Simulation summary

Within PBEsol, neptunium monosulfide in Pm3̄m is found to have a bulk modulus B of 109 GPa.

Within Stillinger-Weber (force field), Zn₂HgSe₂Te in Cm is found to have a bulk modulus B of 63 GPa.

FeNi₆Ge in P4/mmm (-0.8% uniaxial strain along [001]) was studied in MACE-MPA-0 (machine-learned potential), where its total energy per atom referenced to zero strain equals 0.319 meV atom⁻¹ and its applied uniaxial stress (σ > 0 for tension) equals -1.131 GPa.

Sn₂PbS₃ in I4/mmm was studied in HSE06 (remark: doubtful: it includes the strain energy of another functional's geometry), where its ΔE_f equals -0.4 eV per atom.

Mo₂RhNi₈ in C2/m was studied in MACE-MPA-0 (machine-learned potential), where its polycrystalline shear modulus in the Voigt-Reuss-Hill approximation equals 94.18 GPa, its Hill-averaged Young's modulus equals 247.3 GPa, its isotropic Poisson ratio (VRH) equals 0.313, its longitudinal acoustic velocity (polycrystalline average) equals 6.008 km s⁻¹, its v_t (polycrystal) equals 3.136 km s⁻¹ and its Θ_D (elastic) equals 455.6 K.

ordered Al₀.₅Ga₀.₅PTe₂Se₂ in P1 (+1% uniaxial strain along [100], other dimensions held) was studied in HSE06, where its mean nearest-neighbour (NN) spacing equals 2.338 Å, its minimum first-shell coordination distance d_min of Se equals 2.216 Å and its d_max from Se to its first coordination shell equals 2.445 Å.

BaSr₂Mg₃O₆ in C2 was studied in MACE-MPA-0 (machine-learned potential), where its average volume per atom equals 16 Å³/atom.

Y₃Cu₄Ge₄ in Immm was studied in HISS, where its density of states N(E) averaged over approximately E_F ± 0.4 eV equals 0.165 states/eV per atom.

Mn₅W₄ in P3̄m1 was studied in PBEsol, where its mass density equals 14.39 g cm⁻³, its mean nearest-neighbour (NN) spacing equals 2.501 Å, its unit-cell parameter a equals 4.177 Å, its c-axis lattice parameter equals 7.716 Å and its average of the 8 shortest interatomic distances from the Mn site equals 2.577 Å.

Within HSE06, Zr2Ru3IrSi2Ge in Amm2 is found to have a computed band gap of 0.0 eV.

hcp iron in P6₃/mmc (+2.4% shear strain between [11-20] and [1-100]) was studied in LDA, where its density of states N(E) averaged over approximately E_F ± 0.2 eV equals 1.120 states/eV per atom, its Fermi-surface average of v_F equals 3.849 10⁵ m/s, its total energy per atom referenced to zero strain equals 3.662 meV atom⁻¹ and its tangential stress equals 5.505 GPa.

Within HSE06, Y2ScAlN4 in C2/m (+2% uniaxial strain along [010]) is found to have a computed band gap of 1.3 eV.